Calculated properties

Calculations on the monoclinic NaSbS2(001) surface [C2/c, monoclinic] (5.7 Å thin film) with HSEsol yield an electron affinity of 3.80 eV. With HSEsol, we obtain for the (010) surface of Sr4O3F2 [C2/m] (7.2 Å film) an electron affinity of 1.17 eV. With WC, we obtain for a nanosheet of TeSe2 an electron affinity of 3.90 eV. With HSE06, we obtain for the (110) surface of RbAuC2 [P4/mmm] (15.8 Å film) an electron affinity of 2.38 eV. Calculations on a sheet of CdSn2O2Br2 [C2/m] (2 layers) with LDA yield an electron affinity of 4.07 eV. With r2SCAN, we obtain for the (110) surface of Cu2CdSiS2Te2 [Fmm2] (8.6 Å film) an electron affinity of 4.83 eV. With LDA, we obtain for the CrAsTe(100) surface [Pca2_1, orthorhombic] (12.6 Å thin film) an electron affinity of 4.87 eV. Calculations on the (10-11) surface of CaSnO3 [R-3] (9.1 Å film) with TM yield an electron affinity of 2.85 eV. Calculations on the CuCaSb(11-20) surface [P6_3/mmc, hexagonal] (8.8 Å thin film) with GAM yield an electron affinity of 3.33 eV. With rVV10, we obtain for a nanosheet of Bi2ZnF12 [P-1, triclinic] (layer count 2) an electron affinity of 8.61 eV. Calculations on the (11-20) surface of CaAlSiH [P3m1] (10.3 Å film) with r2SCAN yield an electron affinity of 3.69 eV. Calculations on the (110) surface of In2SeS [Pmn21] (7.6 Å film) with PBEsol+D3(BJ) yield an electron affinity of 4.79 eV. With HSE06@PBE, we obtain for the (001) surface of NaReO4 [I41/a] (8.7 Å film) an electron affinity of 4.04 eV. With r2SCAN+D3(BJ)-ATM, we obtain for the CdMgRb2F6(110) surface [Fm-3m, cubic] (6.0 Å thin film) an electron affinity of 3.62 eV. Calculations on a (110)-cut slab of ZrO2 (~7 Å thick, outermost Zr replaced by W) with WC yield an electron affinity of 4.61 eV. Calculations on the SrO2(010) surface [C2/c, monoclinic] (5.7 Å thin film) with PBEsol yield an electron affinity of 1.29 eV. Calculations on the Zn3BeS4(100) surface [I-42m, tetragonal] (13.1 Å thin film) with HSE06 yield an electron affinity of 4.71 eV. Calculations on a sheet of AcFBrI [R3m] (1 layer) with HSE06+D3(BJ) (remark: doubtful) yield an electron affinity of 2.68 eV. Calculations on the ThCs2H2S4(110) surface [P-1, triclinic] (6.5 Å thin film) with optPBE-vdW yield an electron affinity of 2.54 eV. Calculations on the (11-20) surface of RbIrPoO6 [P312] (5.5 Å film) with mBEEF yield an electron affinity of 5.94 eV. Calculations on the MoYN3(010) surface [P2_1/m, monoclinic] (7.3 Å thin film) with LDA yield an electron affinity of 3.13 eV. With HSE12, we obtain for the CdPb2Se3(10-10) surface [P-3m1, trigonal] (7.3 Å thin film) an electron affinity of 3.67 eV. With r2SCAN+D3(BJ), we obtain for a nanosheet of AlOCl [Pca2_1, orthorhombic] (layer count 2) an electron affinity of 3.48 eV. With LDA, we obtain for a nanosheet of Ga2TeS [P-3m1, trigonal] (layer count 2) an electron affinity of 4.92 eV.